Simulation summary

Compound & Space group & Theory & Mean atomic volume [Å³/atom] \\
\hline
rhombohedral GeBi$_{2}$Se$_{4}$ & R$\bar{3}$m, no. 166 & GFN1-xTB (tight binding) & 23.9 \\
orthorhombic AgCuHfSe$_{3}$ & Cmcm, no. 63 & DFT-PBEsol & 19.8 \\